formula, symmetry, functional, remark, formation energy [eV per atom]
PtLiZn, I4mm, PET-OMat-S (machine-learned potential), -, -0.51
tetragonal intermetallic Ti2Ru3Al, P4/mmm, optB88-vdW, doubtful: it includes the strain energy of another functional's geometry, -0.78
tetragonal iron cobalt tin germanide Fe8Co2SnGe, I4/mmm, PET-OMat-S (machine-learned potential), -, 0.06
trigonal AlAs2In3Sb2, P3m1, r2SCAN meta-GGA, -, -0.29
monoclinic copper titanium sulfide Cu2TiS3, C2/m, HSE06 hybrid DFT, -, -0.91
tetragonal B2C2Sr, I4/mcm, DFT-LDA, -, -0.33
tetragonal intermetallic FePtNi, I4mm, mBEEF, -, -0.24
tetragonal ordered Mg0.8Cd0.2O, I4/m, rSCAN, doubtful: it includes the strain energy of another functional's geometry, -2.62